First-principles data

Crystal; Space group; Case; Functional; Remark; CQ(⁴⁷Ti) [MHz]; EFG asymmetry parameter η
rutile TiO2; P42/mnm; Ru on Ti's site, charge 0, spin 1, about D2h symmetry, nucleus: Ti with 6 O at 1.91 to 1.99 Å, 3.59 Å from the atom with the most spin, mean of 4 alike; HSE06; not checked against measurements; -18.5; 0.28